[ωB97M-V//ωB97X-D3(BJ)] gaseous AlMe(SiCl3), name: methyl(trichlorosilyl)aluminium (remark: not checked against measurements): adiabatic electron affinity = 2.25 eV
[HSE06 on r2SCAN geometries] isolated In atom dissolved in bond-switching-generated amorphous SiO₂ of standard density, charge q = +1, average of all cells (remark: not checked against measurements; the glass is a bond-switching model): Em for migration 10 Å away from the lowest-energy site = 1.12 eV
[LAK on r2SCAN geometries] amorphous In-Zn oxide (In:Zn = 2:1), In atom (with a share of the trapped electrons; neighbours O at 2.16, 2.17, 2.31 and 2.36 Å; nearest metal In at 3.04 Å; 2.89 Å from the defect) at interstitial H (charge -1; as a hydroxyl; nearest metals In at 2.3 Å, Zn at 2.3 Å, In at 2.4 Å, In at 2.5 Å and In at 2.9 Å) (remark: such values missed their lab check, which had only other elements; a learned potential made the glass; it may ionize in a larger cell; metals trap two of the electrons, and in HSE06 such forms are almost never as stable as charge +1; includes a lasting rearrangement of the glass): ¹¹⁵In quadrupolar coupling constant C_Q = 217 MHz, η (EFG) = 0.62
[r2SCAN-D4//ωB97X-D3(BJ)] F atom loss from gaseous AlF₂Cl to form AlFCl (remark: not checked against measurements): dissociation energy at 0 K = 6.48 eV
[DFT-r2SCAN] TiSi in Pnma, B trapped at a vacancy of Ti, B next to 3 Si and 6 Ti, host Si displaced off the lattice sites: B vibrational energy ħω (lowest of three modes, frozen host lattice) = 47 meV, ħω_2 of B in the frozen host (ω1 ≤ ω2 ≤ ω3) = 60 meV, energy of the highest of the three local vibrational modes of B in a frozen host lattice = 76 meV
[DFT (LDA)] Y-substituted wurtzite GaN (16.7% cation-site substitution), (0001) film, +3% biaxial strain, one Ga₄₀Y₈N₄₈ SQS (remark: not checked against measurements): longitudinal bulk acoustic wave velocity along the c axis, open circuit = 6.90 km s⁻¹
[scalar-relativistic r2SCAN] two-atom system of uncharged Te and Pb in free space, lowest state found, repulsive part of V(R), classical collision of moving Te with stationary Pb, lab-frame projectile energy (remark: not checked against measurements): nuclear stopping cross section per target atom at a projectile energy of 162 eV = 463 eV Å², nuclear stopping cross section per target atom at a projectile energy of 485 eV = 919 eV Å², nuclear stopping cross section per target atom at a projectile energy of 1616 eV = 1790 eV Å², nuclear stopping cross section per target atom at a projectile energy of 4847 eV = 2990 eV Å²
[r2SCAN+SOC] PbAu₂P₂ in Cmcm, no. 63, DFT-r2SCAN optimised structure, a0 < c0 < b0: vF (Fermi-surface average) = 7.35 ×10⁵ m/s